{"compound": "the reaction CH3CH2OH* + F* → CH3CH2O* + HF* on Ru(0001) precovered with 11.8 F per nm²", "system": "1.02 nm² cell", "method": "RPBE//rev-vdW-DF2", "activation barrier with respect to the separately adsorbed reactants [eV]": 1.31}